According to DFT-PBEsol, AuIrO2 in P63/mmc (remark: doubtful) has a relative permittivity ε_r (electronic contribution, averaged over directions) of 13.44 and a zero-frequency electronic refractive index (directional average) of 3.666.
According to DFT (LDA), Cd4SiGeO8 in F-43m (with the lattice vectors of Zn4SiGeO8) has a relative permittivity ε_r (electronic contribution, averaged over directions) of 4.154, a zero-frequency electronic refractive index (directional average) of 2.038 and a linear birefringence (e-ray index minus o-ray index) of 0.000.